| Compound | System | Functional | Remark | Result |
|---|---|---|---|---|
| hafnon (HfSiO4) | La-on-Hf substitution, charge +1, spin 1, about C1 symmetry, nucleus: O with 1 Si at 1.65 Å and 1 Hf at 2.09 Å, with the most spin, mean of 2 alike | r²SCAN on HSE06 geometries | the defect's images may have set the spin's place; in a test radical the isotropic part was over 25% off the all-electron value | isotropic part of the ¹⁷O hyperfine tensor -39.1 MHz; axial component of the ¹⁷O hyperfine tensor, (A∥ − A_iso)/2 -40.7 MHz |
| cluster of 2 indium atoms on hydroxylated monoclinic HfO2(-111) with terminal and bridging OH densities of 2.3 and 2.3 per nm² | lowest-energy geometry found, no chemical reaction with the support | HSE06+D3(BJ)//r²SCAN+rVV10 | the same calculation in r2SCAN+rVV10 missed its lab check | binding energy per atom relative to isolated adatoms (positive = bound) 0.16 eV; energy to remove one atom from the cluster as an isolated adatom 0.32 eV; average binding energy per atom of the supported cluster, free-atom reference (positive = bound) 1.68 eV |